Calculated properties

TiMoSi4 (space group P2/c), neutral Mo vacancy, 24-atom cell
functional: DFT-LDA
DOS near EF (about ±0.4 eV): 0.368 states/eV per atom